Calculated properties

Co₃Mn in #194 / PBEsol (remark: doubtful) / vt (polycrystal) 3.766 km s⁻¹ / Debye characteristic temperature from elastic data 574.1 K
CaGeTe₂ in #227 / PET-OMAD-S (machine-learned potential) / vt (polycrystal) 2.292 km s⁻¹ / Debye characteristic temperature from elastic data 246.4 K
GeSe2 in Pa-3 / r²SCAN+rVV10 / vt (polycrystal) 1.309 km s⁻¹ / Debye characteristic temperature from elastic data 151.6 K
Ga₃InAsP₃ in #38 / PBEsol / vt (polycrystal) 3.049 km s⁻¹ / Debye characteristic temperature from elastic data 359.9 K
PtTa in #51 / BEEF-vdW / vt (polycrystal) 2.311 km s⁻¹ / Debye characteristic temperature from elastic data 301.7 K
HfIr6Sn in Amm2 / PET-MAD-S 1.6 (machine-learned potential) / vt (polycrystal) 2.722 km s⁻¹ / Debye characteristic temperature from elastic data 362.2 K
NaRb₄I₅ in #71 / PBEsol / vt (polycrystal) 1.236 km s⁻¹ / Debye characteristic temperature from elastic data 115.1 K
Mg3ZnSTeSe2 in Amm2 / vdW-DF2 / vt (polycrystal) 2.293 km s⁻¹ / Debye characteristic temperature from elastic data 251.1 K
MgTlO6Br in P-31c / MACE-MPA-0 (machine-learned potential) / vt (polycrystal) 2.547 km s⁻¹ / Debye characteristic temperature from elastic data 370.0 K
AuSr₂AsO₆ in #12 / PBEsol / vt (polycrystal) 2.489 km s⁻¹ / Debye characteristic temperature from elastic data 352.6 K
CaLaGaSi in Amm2 / PBEsol / vt (polycrystal) 2.787 km s⁻¹ / Debye characteristic temperature from elastic data 314.5 K
ZrLuSi₂ in #38, cell parameters taken from YLuSi₂ / PBEsol / vt (polycrystal) 2.988 km s⁻¹ / Debye characteristic temperature from elastic data 360.4 K
NiPd3Au3Al in C222 / EAM (force field) (remark: doubtful: it relaxed to a cell whose proportions differ from the given one's by over 8%) / vt (polycrystal) 1.719 km s⁻¹ / Debye characteristic temperature from elastic data 232.2 K
Co8Ni in I4/mmm / PBEsol / vt (polycrystal) 3.503 km s⁻¹ / Debye characteristic temperature from elastic data 533.3 K
NiPt₂CoW₂ in #99 / PBEsol / vt (polycrystal) 2.790 km s⁻¹ / Debye characteristic temperature from elastic data 387.7 K
MnGeF6 in P-1 / r2SCAN / vt (polycrystal) 2.568 km s⁻¹ / Debye characteristic temperature from elastic data 358.0 K
Mo2IrO6 in P-3m1 / r2SCAN (remark: not the ground state) / vt (polycrystal) 3.214 km s⁻¹ / Debye characteristic temperature from elastic data 501.1 K
Pb₄Ca₂Se₃S₃ in #10 / r2SCAN / vt (polycrystal) 2.241 km s⁻¹ / Debye characteristic temperature from elastic data 246.8 K
BiNaS₂ in #8 / PET-OMAD-S (machine-learned potential) / vt (polycrystal) 1.909 km s⁻¹ / Debye characteristic temperature from elastic data 220.6 K
Al₄CuGdGe₂ in #166 / PBEsol / vt (polycrystal) 3.266 km s⁻¹ / Debye characteristic temperature from elastic data 406.2 K
Al₆P₂AsSb₃ in #156 / r2SCAN / vt (polycrystal) 3.228 km s⁻¹ / Debye characteristic temperature from elastic data 364.4 K
Zn₃Mg₃Ni₄Sr₂ in #10 / PBEsol / vt (polycrystal) 2.582 km s⁻¹ / Debye characteristic temperature from elastic data 327.5 K
CaH₂F₄ in #70 / PBEsol / vt (polycrystal) 3.029 km s⁻¹ / Debye characteristic temperature from elastic data 460.4 K
Ni₉Fe₂Si in #123 / r2SCAN / vt (polycrystal) 3.579 km s⁻¹ / Debye characteristic temperature from elastic data 539.0 K